| formula | symmetry | case | theory | remark | initial-state Ti 2p binding-energy shift from the perfect crystal (mean over 2 atoms 3.1 Å from the defect's centre) [eV] | initial-state Ti 2p binding-energy shift from the perfect crystal (one atom 4.4 Å from the defect's centre, the lower in value of 2 sorts there) [eV] | initial-state Ti 2p binding-energy shift from the perfect crystal (one atom 4.4 Å from the defect's centre, the higher in value of 2 sorts there) [eV] |
|---|---|---|---|---|---|---|---|
| rutile titanium(IV) oxide | P42/mnm, no. 136 | magnesium–gallium defect pair (Mg_Ti–Ga_Ti), q = -3 | r2SCAN | such values missed their lab check, which had only other elements | -0.39 | -0.24 | -0.04 |